Simulation summary

HSE06 hybrid DFT predicts that Al_C–O_C in cubic diamond (C) (charge -2, spin 1/2, about C1 symmetry, nucleus: C with 3 C at 1.47 to 1.54 Å and 1 Al at 2.21 Å, 2.92 Å from the atom with the most spin) has a ¹³C hyperfine A-tensor eigenvalue closest to zero of 24.6 MHz, an intermediate-magnitude principal value of the ¹³C hyperfine tensor of 25.0 MHz, a ¹³C hyperfine principal value Azz (largest in magnitude) of 39.2 MHz and a core-polarization contribution to the ¹³C isotropic hyperfine coupling constant of -4.66 MHz.

HSE06 hybrid DFT predicts that C_B–O_N in zincblende BN (charge +1, spin 1/2, about C3v symmetry, nucleus: C with 3 N at 1.44 Å, part of the defect and with the most spin) has a ¹³C hyperfine A-tensor eigenvalue closest to zero of 121 MHz, an intermediate-magnitude principal value of the ¹³C hyperfine tensor of 121 MHz, a ¹³C hyperfine principal value Azz (largest in magnitude) of 380 MHz and a core-polarization contribution to the ¹³C isotropic hyperfine coupling constant of -104 MHz.

HSE06 hybrid DFT gives F_C–Sc_Si in 4H-SiC (4H polytype, charge +1, spin 1/2, on the hexagonal site of C and the quasi-cubic site of Si, about Cs symmetry, nucleus: C with 4 Si at 1.86 to 1.90 Å, 1.86 Å from the atom with the most spin, mean of 2 alike) a ¹³C hyperfine A-tensor eigenvalue closest to zero of 2.47 MHz, an intermediate-magnitude principal value of the ¹³C hyperfine tensor of 2.57 MHz, a ¹³C hyperfine principal value Azz (largest in magnitude) of 13.9 MHz and a core-polarization contribution to the ¹³C isotropic hyperfine coupling constant of -2.97 MHz.